Compound & Symmetry & Case & Functional & Remark & Hole mass (harmonic mean over directions) [m_e] \\
\hline
orthorhombic CH$_{4}$N$_{2}$Se & Pmc2$_{1}$ & - & DFT-r2SCAN & - & 1.177 \\
Ruddlesden-Popper Ba$_{2}$SnO$_{4}$ & I4/mmm & +2% uniaxial strain along [110], other dimensions held & DFT-r2SCAN & doubtful: two programs disagree under PBEsol & 2.012 \\